Calculated properties

Q: What does r2SCAN give for Li2N5Ti2V (space group No. 40)?
A: The net magnetization is 0.00 Bohr magnetons per atom.

Task: estimate the r2SCAN+U+rVV10 result for TiO(SO3) (space group P212121).
Answer: net magnetization 0.00 Bohr magnetons per atom

Task: estimate the r2SCAN result for Fe6LiP4 (space group No. 187) (remark: the magnetic order is undecided).
Answer: net magnetization 0.61 Bohr magnetons per atom

Q: What does r2SCAN give for O7Ru2Sr3 (space group No. 68) (remark: the magnetic order is undecided)?
A: The net magnetization is 0.33 Bohr magnetons per atom.

Task: estimate the r2SCAN result for Be3In2O4 (space group No. 113).
Answer: net magnetization 0.00 Bohr magnetons per atom

Q: What does r2SCAN+rVV10 give for GeTe4Y2 (space group No. 166)?
A: The net magnetization is 0.00 Bohr magnetons per atom.

Q: What does r2SCAN give for Li5NbO4 (space group No. 15)?
A: The net magnetization is 0.00 Bohr magnetons per atom.

Task: estimate the r2SCAN result for FeGe2Mn (space group No. 65).
Answer: net magnetization 0.00 Bohr magnetons per atom

Q: What does HSE06 give for K2OsNbO6 (space group Fm-3m)?
A: The net magnetization is 0.00 Bohr magnetons per atom.

Q: What does r2SCAN give for HfNi6Si (space group No. 123)?
A: The net magnetization is 0.00 Bohr magnetons per atom.

Q: What does LAK give for BaCaSi4 (space group No. 62)?
A: The net magnetization is 0.00 Bohr magnetons per atom.

Task: estimate the HSE06 result for Br2CaCl4Gd2KO5Y3 (space group No. 8).
Answer: net magnetization 0.00 Bohr magnetons per atom

Q: What does r2SCAN+rVV10 give for BiW (space group No. 164)?
A: The net magnetization is 0.00 Bohr magnetons per atom.

Task: estimate the r2SCAN+rVV10 result for CdNa4O3 (space group No. 44).
Answer: net magnetization 0.00 Bohr magnetons per atom

Task: estimate the r2SCAN result for WCuSi2 (space group C2/m).
Answer: net magnetization 0.00 Bohr magnetons per atom

Q: What does r2SCAN give for Be4CN8Si3 (space group No. 1)?
A: The net magnetization is 0.00 Bohr magnetons per atom.